formula; symmetry; case; method; remark; result
gas-phase ion-pair formation e⁻ + TeCl(NHtBu) → Te(NHtBu)⁺ + Cl⁻ + e⁻; -; -; B2GP-PLYP-D3(BJ)//ωB97X-D3(BJ); "not checked against measurements; a ground state's spin is unsure"; thermochemical threshold energy at 0 K 6.62 eV
aqueous-phase Si–N bond scission by HF + H3O⁺ in the SiCN model cluster Si(OH)3-N(CH3)SiH3; -; associative mechanism, 3 additional explicit waters, preformed etchant complex at 1 mol/L; LC-ωPBE-D3(BJ)/SMD//B3LYP-D4; "this method missed its lab check; ωB97M-V's Si-N barriers are far below those from measured etch rates"; "Gibbs energy barrier at 25 °C (largest rise from the reactants or any minimum reached first) 32.1 kJ/mol; log10 of the Eyring rate per bond in s⁻¹ (25 °C, 1 mol/L of preassociated etchant) 7.2"
Si2H6 adsorbed on Si-terminated tetragonal MoSi2(112) precovered with 3.6 (Cp) per nm²; -; cell cross-section 1.65 nm^2; rev-vdW-DF2; the search may have missed a lower arrangement of the layer; "net Bader charge on the adsorbate 0.00 e; work function change on adsorption 0.02 eV; highest harmonic wavenumber of the adsorbate 2173 cm-1"
amorphous indium-zinc oxide (1:2 In:Zn); -; mean spectrum of 8 random O atoms, defect-free, melt-quenched sample 2, broadened by 1 eV, energy scale aligned to the experimental peak of ZnO; r²SCAN with a full core hole; "not checked against measurements; a learned potential made the glass"; "peak cross-section of the O K-edge absorption (1st of 2 peaks) 0.93 Mb; peak cross-section of the O K-edge absorption (2nd of 2 peaks) 0.76 Mb"
amorphous gallium-zinc oxide (1:2 Ga:Zn); -; "O atom (bonded to 2 Ga and 1 Zn; 2.61 Å from the defect) at an O vacancy (charge 0; the missing O was bonded to 2 Ga and 2 Zn; nearest metals Ga at 1.5 Å, Zn at 1.5 Å, Ga at 1.9 Å, Zn at 2.9 Å and Ga at 3.5 Å)"; HSE06 on r²SCAN geometries; "such values missed their lab check; a learned potential made the glass"; quadrupole coupling C_Q of ¹⁷O 6.05 MHz
OH-terminated m-ZrO2(-111) (4.5 bridging OH nm⁻²); -; intact adsorbed Hf(NEtMe)4, θ = 0.75 nm⁻²; r²SCAN on r²SCAN+rVV10 geometries; "at best metastable, as a reacted form is lower; a bond of the surface opens"; shift of the vacuum level by the adsorbate (relative to the adsorbate-free surface) -0.14 eV
alpha-alumina; -; gallium-magnesium pair (Ga(Al)–Mg(Al)), charge 0, spin 1/2, about C1 symmetry, nucleus: O with 3 Al at 1.87 to 2.01 Å and 1 Ga at 1.89 Å, 2.85 Å from the atom with the most spin; r²SCAN on HSE06 geometries; in a test radical the isotropic part was over 25% off the all-electron value; "isotropic ¹⁷O hyperfine coupling a -1.26 MHz; axial ¹⁷O hyperfine coupling b (A∥ = a + 2b) -4.95 MHz"
amorphous indium-gallium oxide (1:1 In:Ga); -; Ga atom (bonded to 4 O at 1.79 to 1.88 Å), sample 8, generated by quenching, no defect introduced; LAK on r²SCAN geometries; "such values missed their lab check; a learned potential made the glass"; quadrupole coupling C_Q of ⁷¹Ga -18.9 MHz
cubic yttrium oxide; Ia-3, no. 206; calcium-hafnium pair (Ca(Y)–Hf(Y)), charge +1, spin 1/2, on the Y site with 6 O at a mean 2.28 Å and the Y site with 6 O at a mean 2.28 Å, about C1 symmetry, nucleus: O with 3 Y at 2.24 to 2.29 Å and 1 Ca at 2.35 Å, 2.95 Å from the atom with the most spin; r²SCAN on HSE06 geometries; -; "quadrupole coupling eQVzz/h of ¹⁷O 0.99 MHz; net spin on the atom (in its Voronoi cell) 0.041 electrons"
vitreous HfSiO4; -; reaction Si-O + HBr → Si-Br + H-O of one molecule with one Si-O bond, bond with the minimum transition-state energy among those sampled; rev-vdW-DF2 on r²SCAN+rVV10 geometries; "barely checked against measurements; a learned potential made the glass; probably about 0.2 eV too low, to judge by coupled cluster on molecules; the search is unsure in glasses with a metal; the molecule may have easier ways to react; counts from a state in which the molecule or bond has already parted; the attacked bond doesn't fully break; a higher saddle may lie on the way; the molecule is no longer intact at the start"; activation barrier (from the molecule's lowest state beside the bond) 0.45 eV
cubic scandium oxide; -; nitrogen-vacancy pair (N(O)–v(Sc)), Sc site (6 × O, 2.08–2.16 Å), q = +2; r²SCAN; such values missed their lab check; "initial-state O 1s binding-energy shift from the perfect crystal (one atom 3.3 Å from the defect's centre) 0.67 eV; initial-state O 1s binding-energy shift from the perfect crystal (one atom 3.4 Å from the defect's centre) 0.52 eV; initial-state O 1s binding-energy shift from the perfect crystal (one atom 3.8 Å from the defect's centre) 0.51 eV; initial-state O 1s binding-energy shift from the perfect crystal (mean over 2 atoms 5.0 Å from the defect's centre) 0.64 eV; initial-state O 1s binding-energy shift from the perfect crystal (one atom 5.2 Å from the defect's centre) 0.63 eV"
amorphous HfO2/amorphous In3GaZn2O8 heterostructure; -; "Zn atom (bonded to 3 O at 1.90 to 2.04 Å and 1 N at 2.01 Å; bonded to the added N; 1.3 Å into the amorphous In3GaZn2O8 from the interface) at an O vacancy with added NH (charge +2; 0.4 Å into the amorphous In3GaZn2O8 from the interface) in a stack"; HSE06 ΔSCF; "atoms' shifts narrowly missed their lab check; one small model of the interface; includes a wider rearrangement of the stack; the passivant doesn't stay bonded at the defect; a lower structure may be missing"; core-level Zn 2p binding-energy shift (relative to the same atom without the defect) 0.26 eV
O vacancy with added H near the amorphous Al2O3/amorphous SiO2 interface; -; z = 0.5 Å into amorphous SiO2, with z = 0 at interface 1; HSE; one site in one model; "net spin moment (charge state +1) 0.00 μB; length of the H atom's shortest bond, to Si (charge state +1) 1.453 Å; intrinsic atomic orbital (IAO) charge of the H atom (charge state +1) -0.13 e"
SiIOC(CH3)(CHC(CH3)(O)) adsorbed on Sc/Si-terminated ScSi(010) (axes c < a < b); -; -; r²SCAN+rVV10//rev-vdW-DF2; "the same calculation in rev-vdW-DF2 missed its lab check; some starts fell apart, so it may be short-lived"; formation energy (against CH4(g), H2O(g), SiH4(g), HI(g) and H2(g)) 1.21 eV
α-cristobalite SiO2(101) with 4.9 single silanols per nm²; -; gain peak (mostly the symmetric C-H stretch of CH3 bonded to O) in the infrared difference spectrum (after less before, reacting groups only, field normal to the surface, 20 cm-1 line width) of the step Hf-O-H* + Ti(OMe)4 → Hf-O-Ti(OMe)3* + MeOH (earlier: HfCl4 binds at O-H and loses Cl as HCl, then H2O replaces the grafted group's Cl with OH, releasing HCl (three times)), 1.6 nm² cell; r²SCAN+rVV10; "such values missed their lab check in r2SCAN+rVV10; the product may have lower forms"; harmonic wavenumber 2987 cm-1
bare GaN (10-10) substrate; -; O atom (bonded to C, and to Ga of the surface) of intact adsorbed Mo(CO)6, θ = 1.01 nm⁻²; PBEsol ΔSCF on r²SCAN+rVV10 geometries; its lab check passed, but had no case like this; core-level O 1s binding energy (from the vacuum level of the adsorbate-free surface, calibrated to one measured line) 536.97 eV
amorphous In-Ga-Zn oxide (In:Ga:Zn = 1:1:2); -; "O atom (bonded to 1 Ga and 3 Zn; 3.01 Å from the defect) at an O vacancy with one H 3.4 Å away (charge -1; as H on metal; the missing O was bonded to 1 Ga and 3 Zn; the metals nearest to the vacant site are Zn at 1.5 Å, Ga at 1.6 Å, Zn at 2.8 Å, Zn at 3.3 Å and Zn at 3.4 Å)"; HSE06 on r²SCAN geometries; "such values missed their lab check; a learned potential made the glass; metals trap two of the electrons, and in HSE06 such forms are almost never as stable as charge +1"; quadrupole coupling C_Q of ¹⁷O 2.54 MHz
vacancy-compensated Ga-doped ZrO2 (monoclinic, P21/c) with 6.25% Ga on cation sites and 1.56% vacancies on O sites; -; coherent with the (001) plane of the polar phase at -1% biaxial strain, in its own most stable orientation, one SQS supercell (Zr30Ga2O63); r²SCAN; not checked against measurements; energy relative to the polar Pca21 film -33.5 meV per formula unit
Cu(P(CH3)3)Cp adsorbed on Al-terminated θ-CuAl2(001) precovered with 15.9 Al per nm²; -; cell cross-section 1.83 nm^2; rev-vdW-DF2; this method missed its lab check on clean surfaces; "formation energy (against Cu(P(CH3)3)Cp(g)) -1.96 eV; change in adsorption energy from the clean surface (positive if weaker) -0.20 eV"
polar orthorhombic (Pca21) Hf0.5Zr0.5O2 with Sc on 12.5% of the cation sites and Mo on 6.25% of the cation sites; -; stress-free, one quasi-random Hf13Zr13Sc4Mo2O64 cell; r²SCAN+rVV10; -; "effective coordination number of Sc 6.4; mean bond length of Sc 2.149 Å; effective coordination number of Hf 6.7; mean bond length of Hf 2.127 Å; effective coordination number of Zr 6.6; mean bond length of Zr 2.137 Å"
Si0.5Ge0.5(100), with OH on each dimer's Si and H on its Ge, on alternate sides of the row; -; "band of the bend of OH bonded to Si (mixed with the Si-O stretch of OH bonded to Si; motion of the slab's own bonds; one mode per cell) at the reacting site before the step O-H* + SiMe3(NMe2) → O-SiMe3* + HNMe2, supercell cross-section 1.2 nm²"; rev-vdW-DF2; one random arrangement of the alloy; harmonic wavenumber 858 cm-1
amorphous Ga-Zn oxide (Ga:Zn = 1:1); -; O atom (bonded to 2 Ga and 1 Zn at 1.81 to 1.97 Å), defect-free, quenched sample 4; r²SCAN with semicore states; "such values missed their lab check; a learned potential made the glass"; quadrupole coupling C_Q of ¹⁷O 4.97 MHz
hafnium oxide; Pca2_1, no. 29; aluminum-scandium pair (Al(Hf)–Sc(Hf)), charge -1, spin 1/2, about C1 symmetry, nucleus: Hf with 7 O at 2.06 to 2.33 Å, 3.61 Å from the atom with the most spin; r²SCAN on HSE06 geometries; "this charge is never the stable one; the electron may be partly the host's own; the isotropic part lacks core polarization"; "isotropic ¹⁷⁷Hf hyperfine coupling a -4.33 MHz; axial ¹⁷⁷Hf hyperfine coupling b (A∥ = a + 2b) 0.29 MHz"
aniline adsorbed on amorphous Ta2O5 with 4.7 OH per nm²; -; coverage 0.79 per nm², intact; r²SCAN+rVV10; "one small patch, and a learned potential made the glass; the surface is metastable, as it has a lower form"; "net Bader charge on the adsorbate 0.12 e; vacuum level shift on adsorption -0.11 eV"